First-principles data

Formula, Symmetry, System, Theory, Remark, Surface energy γ [J/m2]
alpha-BW, No. 141, (105)-oriented surface, DFT (r2SCAN), -, 2.9
MgB2C2, Pbcn, (100) surface, DFT (r2SCAN), -, 1.5
F₆PbSi, No. 13, (010)-oriented surface, r2SCAN+rVV10, -, 0.5
Cs2Rb2Te3S3, P1, (11-2) surface, r2SCAN+rVV10, perhaps lowered by a distortion, 0.3